First-principles data

## H-transfer step from adsorbed CH3CH2CH2CH to the Ir(100) surface, CH3CH2CH2CH* → CH3CH2CH2C* + H*
optB88-vdW//rev-vdW-DF2 results
remark: not checked against measurements
reaction energy (each species adsorbed separately): -0.71 eV

## hexagonal GaN, P–vacancy complex (P_N–V_N), spin state with total moment 0 μB for defect charge +3 and 1 μB for defect charge +2
DD-r2SCAN + one-dimensional multiphonon theory with HSE06 coupling results
remark: one charge is never the lowest (negative U); the repulsion is overstated; such values missed their lab check badly, and real capture can be far faster
direct multiphonon capture cross-section at 300 K (hole capture at charge +2): 1.3e-19 cm²